Computed values

Crystal; Symmetry; System; Theory; Result
NbWS2Se2; -; nanosheet, uniaxial Δa/a0 = +1%, with a the shortest lattice vector; GGA-PBEsol; "density of states within about 0.2 eV of the Fermi level 0.513 states/eV per atom; energy relative to the unstrained cell 1.018 meV/atom; uniaxial stress, positive in tension 1.087 N/m"
HfZrN2; R-3m, No. 166; -0.75% equibiaxial strain in (0001); r²SCAN; "density of states within about 0.2 eV of the Fermi level 0.294 states/eV per atom; mean Fermi velocity 8.730 10⁵ m/s"
YSi2; P6/mmm; on the lattice of YGa2; vdW-DF2; "density of states within about 0.2 eV of the Fermi level 0.635 states/eV per atom; mean Fermi velocity 6.348 10⁵ m/s"
Hf2PtNiSi4; Pm, No. 6; -; SCAN; density of states within about 0.2 eV of the Fermi level 0.298 states/eV per atom